{"compound": "Mn7Ir", "space_group": "Fm-3m", "method": "r2SCAN", "cell volume per atom [Å³ per atom]": 14}
{"compound": "YFe", "space_group": "Pnma", "system": "(101) surface, no spin", "method": "PBEsol", "work function φ [eV]": 2.9}
{"compound": "Sb2TeS2", "space_group": "R3m", "method": "G0W0@r2SCAN (with r2SCAN's spin-orbit coupling added)", "theoretical direct bandgap Eg,dir (G0W0 with SOC) [eV]": 0.52, "theoretical difference between the direct and fundamental band gaps (G0W0+SOC) [eV]": 0.00}
{"compound": "InHfSbS5", "space_group": "P3m1", "method": "r2SCAN+rVV10", "E_f [eV/atom]": -0.9}
{"compound": "Rb2LuIrO6", "space_group": "Fm-3m", "method": "r2SCAN", "calculated density [g/cm³]": 7.54, "formation energy with respect to competing phases [meV atom⁻¹]": 15, "crystal binding energy relative to isolated atoms [eV/atom]": 4.84, "density of states at the Fermi energy [per eV per atom]": 0.52}
{"compound": "YFeCuGe2", "space_group": "P21/m", "method": "PBEsol", "remark": "the magnetic order is undecided", "net magnetization [μB/atom]": 0.0}
{"compound": "Mg3MnO4", "space_group": "Pm-3m", "method": "r2SCAN+U", "calculated density [g/cm³]": 4.05, "formation energy with respect to competing phases [meV atom⁻¹]": 31}
{"compound": "Mn8Ni6ZnGaSb8", "space_group": "F-43m", "method": "r2SCAN", "E_f [eV/atom]": -0.3}
{"compound": "TaOsB", "space_group": "Pmma", "method": "the RPA on the bulk modulus (on r2SCAN's orbitals)", "random phase approximation (RPA) bulk modulus B [GPa]": 327}
{"compound": "MnV2S4", "space_group": "C2/m", "method": "r2SCAN+rVV10", "largest local moment [Bohr magnetons]": 4.17, "magnetisation μ0M [T]": 0.10, "ferromagnetic stabilization energy relative to the lowest competing magnetic order [meV per magnetic atom]": -61.3}
{"compound": "Y3MgSn2", "space_group": "Pmn21", "method": "r2SCAN", "cell volume per atom [Å³ per atom]": 28}
{"compound": "Bi2CuAlS5", "space_group": "Cmc21", "system": "non-spin-polarized", "method": "r2SCAN+rVV10", "calculated density [g/cm³]": 5.58, "crystal binding energy relative to isolated atoms [eV/atom]": 3.79}
{"compound": "BiAlRuTe5", "space_group": "Pmn21", "method": "r2SCAN+rVV10", "calculated density [g/cm³]": 6.51, "formation energy with respect to competing phases [meV atom⁻¹]": 138, "crystal binding energy relative to isolated atoms [eV/atom]": 3.45}
{"compound": "Cs4SiTe4", "space_group": "P-43n", "method": "SCAN", "E_f [eV/atom]": -1.0}
{"compound": "K3Ag5F16", "space_group": "P422", "method": "HSE06", "theoretical lowest direct bandgap [eV]": 1.79, "theoretical Eg (with SOC) [eV]": 1.64}
{"compound": "La2AcMnPO3Se", "space_group": "P4/nmm", "method": "HSE06", "largest local moment [Bohr magnetons]": 4.09, "magnetisation μ0M [T]": 0.00}
{"compound": "Mn4Cu(001)", "space_group": "I4/mmm", "method": "r2SCAN", "surface energy per unit area [J m-2]": 1.9}
{"compound": "Mn3PdSi", "space_group": "P212121", "method": "r2SCAN", "E_f [eV/atom]": -0.3}
{"compound": "SrCe2Se4", "space_group": "I-42d", "system": "(321) surface", "method": "r2SCAN", "surface energy per unit area [J m-2]": 0.6}
{"compound": "In2WO3", "space_group": "P-1", "method": "r2SCAN", "E_f [eV/atom]": -1.5}
{"compound": "Ta2WC2(110)", "space_group": "I4/mmm", "method": "PBEsol", "surface energy per unit area [J m-2]": 2.0}
{"compound": "Ta2Cr4SiC4P", "space_group": "Pmma", "method": "r2SCAN", "E_f [eV/atom]": -0.3}
{"compound": "MgSiO2(CO3)", "space_group": "P1", "method": "r2SCAN+rVV10", "cell volume per atom [Å³ per atom]": 11}
{"compound": "aluminium arsenate", "space_group": "I-4", "method": "derived from diffusion Monte Carlo on cohesion (with LDA's fixed nodes) and from the RPA on formation and cohesion (on r2SCAN's orbitals)", "RPA underestimation of the cohesive energy [eV/atom]": 0.28}
{"compound": "VMoO3", "space_group": "R-3", "method": "r2SCAN+U", "bulk modulus B0 [GPa]": 210}
{"compound": "Mg2PdPt", "space_group": "P4/mmm", "method": "r2SCAN", "bulk modulus B0 [GPa]": 120}
{"compound": "(ClF6)(BF4)", "space_group": "P4/n", "method": "diffusion Monte Carlo on cohesion (with LDA's fixed nodes, against r2SCAN)", "DMC correction to the cohesive energy [eV/atom]": -0.13}
{"compound": "Sc2SeS2", "space_group": "C2/c", "method": "r2SCAN+rVV10", "shear modulus μ [GPa]": 37, "Young's modulus of elasticity [GPa]": 96}
{"compound": "Fe3PdSb4", "space_group": "P63/mmc", "method": "r2SCAN", "net magnetization [μB/atom]": 0.0}
{"compound": "Ni2Pd3Cu2Au", "space_group": "P4mm", "method": "r2SCAN", "calculated density [g/cm³]": 11.75, "formation energy with respect to competing phases [meV atom⁻¹]": 46, "crystal binding energy relative to isolated atoms [eV/atom]": 4.15, "density of states at the Fermi energy [per eV per atom]": 0.50}
{"compound": "SnNb2Se4", "space_group": "R-3m", "system": "non-spin-polarized", "method": "r2SCAN+rVV10", "E_f [eV/atom]": -0.9}
{"compound": "Lu12VMo4ReFe18", "space_group": "P-3m1", "method": "r2SCAN", "E_f [eV/atom]": 0.0}